Simulation summary

HSE06 run on diamond cubic Si, Ag_i finished: nearest-neighbor Ag-Si distance (charge state +1) = 2.48 angstrom
r²SCAN+rVV10 run on amorphous AlN, reaction Al-N + H2O → Al-OH + H-N of one molecule with one Al-N bond, at one 1.86 Å bond picked for a low transition state, with the attacked Al bonded to 4 N, and the leaving N to 4 Al at angles of 86°, 107° and 162° to the bond, before the molecule comes (remark: a learned potential made the glass) finished: q_Bader(attacked Al) = 2.39 e, QTAIM charge of the leaving N atom = -2.41 e
HSE06 on r²SCAN geometries run on low-density a-InGaZnO4 (ρ = 4.75 g/cm³), O atom (bonded to 2 In and 1 Ga; 3.42 Å from the defect) at interstitial H (charge +1; as a hydroxyl; nearest metals Zn at 2.6 Å, In at 2.6 Å, In at 2.7 Å, Ga at 3.3 Å and Ga at 3.6 Å) (remark: such values missed their lab check; a learned potential made the glass; includes a lasting rearrangement of the glass) finished: ¹⁷O QCC (C_Q) = 6.41 MHz
r²SCAN+rVV10 run on a shorted capacitor of tetragonal (P4mm) BaTiO3 (001) between Pt(001) electrodes, 21 cation planes thick, ending in BaO, fcc Pt strained to fit the film, abrupt single-domain model (remark: not checked against measurements) finished: Ez in the film (+z along the out-of-plane polarization) = 1.1 MV/cm